| Formula | Symmetry | Theory | Remark | Result |
|---|---|---|---|---|
| CaIn$_{2}$Ga$_{2}$ | P$\bar{3}$m1 | PET-OMAD-S (machine-learned potential) | doubtful: the cell is unstable against strain in DFT | C11 89.08 GPa; C12 24.56 GPa; C13 30.78 GPa; C33 45.80 GPa; C44 -38.51 GPa |
| AgCuAl | P$\bar{3}$m1 | SevenNet-0 (machine-learned potential) | - | C11 147.5 GPa; C12 117.7 GPa; C13 84.47 GPa; C33 162.6 GPa; C44 1.80 GPa |
| XeBr2 | I4/mmm | SevenNet-0+D3(BJ) (machine-learned potential) | doubtful: it relaxed to a cell whose proportions differ from the given one's by over 8% | C11 17.66 GPa; C12 19.49 GPa; C13 5.92 GPa; C33 51.58 GPa; C44 -0.73 GPa |
| K$_{2}$LiSb | F$\bar{4}$3m | HSE06 | doubtful: the cell is unstable against strain in DFT | C11 33.76 GPa; C12 16.93 GPa; C44 -8.39 GPa |
| RuPtGaGe | F$\bar{4}$3m | MACE-MPA-0 (machine-learned potential) | doubtful: the cell is unstable against strain in DFT | C11 180.8 GPa; C12 196.4 GPa; C44 19.69 GPa |
| LuGa$_{2}$Ge$_{2}$ | I4/mmm | PBEsol | doubtful: the cell is unstable against strain in DFT | C11 95.86 GPa; C12 76.90 GPa; C13 53.10 GPa; C33 126.1 GPa; C44 -2.20 GPa |
| CaGeAs$_{2}$ | I$\bar{4}$2d | PBEsol | doubtful: the cell is unstable against strain in DFT | C11 110.8 GPa; C12 47.30 GPa; C13 32.60 GPa; C33 34.10 GPa; C44 9.57 GPa |
| Ag$_{4}$SnIn | P4/mmm | PET-OMat-S (machine-learned potential) | - | C11 68.07 GPa; C12 71.05 GPa; C13 58.08 GPa; C33 119.8 GPa; C44 27.42 GPa |
| SrMn$_{2}$Bi$_{2}$ | P$\bar{3}$m1 | SevenNet-0 (machine-learned potential) | not the ground state | C11 43.42 GPa; C12 22.60 GPa; C13 25.55 GPa; C33 46.52 GPa; C44 -10.51 GPa |
| ScTiZn4Al2 | P4/mmm | PET-OMat-S (machine-learned potential) | - | C11 123.7 GPa; C12 40.48 GPa; C13 77.61 GPa; C33 98.76 GPa; C44 49.47 GPa |
| PbZn$_{3}$S$_{2}$Te$_{2}$ | R3m | PET-OMat-S (machine-learned potential) | - | C11 53.59 GPa; C12 35.10 GPa; C13 27.22 GPa; C33 63.69 GPa; C44 -44.51 GPa |
| ordered Sn$_{0.5}$Si$_{0.5}$As | I$\bar{4}$2d | PET-OMAD-S (machine-learned potential) | doubtful: the cell is unstable against strain in DFT | C11 97.41 GPa; C12 61.69 GPa; C13 32.16 GPa; C33 33.39 GPa; C44 13.40 GPa |
| Mg$_{3}$BeS$_{4}$ | R$\bar{3}$m | optPBE-vdW | - | C11 107.4 GPa; C12 94.15 GPa; C13 38.73 GPa; C33 171.2 GPa; C44 41.08 GPa |
| SrSWO$_{6}$ | P3 | SevenNet-0 (machine-learned potential) | - | C11 53.75 GPa; C12 68.56 GPa; C13 27.51 GPa; C33 37.39 GPa; C44 17.18 GPa |
| BaAl5 | P6/mmm | PET-OMat-S (machine-learned potential) | - | C11 85.50 GPa; C12 56.67 GPa; C13 16.34 GPa; C33 92.31 GPa; C44 -13.56 GPa |
| NaRbZnS$_{2}$ | P3m1 | PBEsol | doubtful: the cell is unstable against strain in DFT | C11 44.35 GPa; C12 32.83 GPa; C13 15.28 GPa; C33 66.46 GPa; C44 -8.40 GPa |
| MgWO$_{4}$ | I4$_{1}$/a | PET-MAD-S 1.6 (machine-learned potential) | doubtful: the cell is unstable against strain in DFT | C11 152.8 GPa; C12 160.1 GPa; C13 72.73 GPa; C33 114.3 GPa; C44 8.26 GPa |
| RuPt$_{2}$RhAl$_{2}$ | P$\bar{4}$m2 | PET-MAD-S 1.6 (machine-learned potential) | doubtful: the cell is unstable against strain in DFT | C11 183.8 GPa; C12 162.8 GPa; C13 157.9 GPa; C33 224.0 GPa; C44 -0.92 GPa |
| IrCuAl$_{4}$ | I422 | PET-OMat-S (machine-learned potential) | - | C11 141.4 GPa; C12 144.5 GPa; C13 78.47 GPa; C33 170.0 GPa; C44 14.93 GPa |
| CaMg2Al2 | I4/mmm | PBEsol | doubtful: the cell is unstable against strain in DFT | C11 26.15 GPa; C12 66.46 GPa; C13 29.50 GPa; C33 97.89 GPa; C44 35.81 GPa |
| RuCu2Ti | F-43m | PBEsol | doubtful: the cell is unstable against strain in DFT | C11 181.4 GPa; C12 197.9 GPa; C44 84.56 GPa |
| PtCu2Al | F-43m | EAM (force field) | - | C11 135.2 GPa; C12 136.6 GPa; C44 71.72 GPa |
| Pt$_{4}$GaSn | P4/mmm | HSE06 | - | C11 196.2 GPa; C12 168.0 GPa; C13 175.8 GPa; C33 160.4 GPa; C44 51.29 GPa |
| BaMg$_{3}$ | P6$_{3}$/mmc | PBEsol | doubtful: the cell is unstable against strain in DFT | C11 -18.64 GPa; C12 58.74 GPa; C13 15.84 GPa; C33 47.01 GPa; C44 6.46 GPa |